{"compound": "ordered NaBeSb0.5As0.5", "space_group": "P-6m2", "system": "superlattice, 1/1 stacking", "method": "DFT (LDA)", "K0 [GPa]": 44}
{"compound": "magnesium sulfide (MgS)", "space_group": "P4_2/mnm", "method": "DFT-PBEsol", "theoretical band gap [eV]": 3.28}
{"compound": "ordered PbS0.8Te0.2", "space_group": "R-3m", "method": "DFT-HSE06", "remark": "without LO-TO splitting", "top zone-centre optical mode [cm-1]": 231}
{"compound": "delafossite AgAlO2", "space_group": "R-3m", "system": "+0.75% biaxial strain in the (10-10) plane", "method": "DFT-r2SCAN", "out-of-plane strain ε⊥ for the (10-10) orientation [%]": -0.363}
{"compound": "SrAgP", "space_group": "P63/mmc", "method": "DFT-HSE06", "theoretical smallest valence-to-conduction band gap at the same k-point [eV]": 0.882}
{"compound": "Cd1 Hg1 S4 Se2 Zn4", "space_group": "Cm", "method": "DFT (LDA)", "remark": "doubtful: it includes the strain energy of another functional's geometry", "E_mix (ref. HgZn2S2Se and CdZn2S2Se, both Imm2) [meV atom⁻¹]": -0.211}
{"compound": "Al2 Sr1 Zn2", "space_group": "I4/mmm", "method": "SevenNet-0 (machine-learned potential)", "formation enthalpy [eV per atom]": -0.31}
{"compound": "Cr1 F6 Ge1 In1", "space_group": "P3", "system": "-0.75% strain applied along the [11-20] axis", "method": "TPSSh", "maximum site-projected spin moment [μB]": 2.846}